First-principles data

| formula | functional | remark | result |
|---|---|---|---|
| Co diffusion along the Σ13 (31-40)[0001] symmetric tilt grain boundary in hcp Ru | RPBE | the same calculation in r2SCAN missed its lab check | energy of the substitutional Co above the most stable state of Co there 0.00 eV; energy of the pair of substitutional Co and a vacancy on Ru sites above the most stable state of Co there 1.12 eV; energy of the Co interstitial or interstitialcy above the most stable state of Co there 1.11 eV |
| GB diffusion of Co in the Σ5 (310)[001] symmetric tilt GB of fcc Ir | RPBE | the same calculation in r2SCAN missed its lab check | energy of the substitutional Co above the most stable state of Co there 0.00 eV; energy of the Co interstitial or interstitialcy above the most stable state of Co there 0.63 eV |